Computed values

AlYC (space group P4/nmm, No. 129)
functional: r2SCAN meta-GGA
magnetic moment: 0.00 μB per atom

K3As7 (space group P1, No. 1)
functional: r2SCAN+rVV10
magnetic moment: 0.00 μB per atom